Task: estimate the SCAN result for ε-titanium monoxide.
Answer: density of states within about 0.2 eV of the Fermi level 0.109 states/eV per atom

Task: estimate the HSE result for hexagonal LaIrZn (space group P-6m2, no. 187) (uniaxial strain ∥ [1-100]: +0.8%).
Answer: density of states within about 0.2 eV of the Fermi level 0.407 states/eV per atom, mean Fermi velocity 4.916 10⁵ m/s, energy relative to the unstrained cell -0.090 meV/atom and uniaxial stress, positive in tension -0.407 GPa

Q: What does r²SCAN give for Hf2AlC MAX phase (space group P63/mmc, no. 194)?
A: The density of states within about 0.2 eV of the Fermi level is 0.283 states/eV per atom.

Task: estimate the LAK result for rhombohedral HgGeSb2 (space group R-3m, no. 166) (in the unit cell of InGeSb2).
Answer: density of states within about 0.2 eV of the Fermi level 0.590 states/eV per atom and mean Fermi velocity 8.717 10⁵ m/s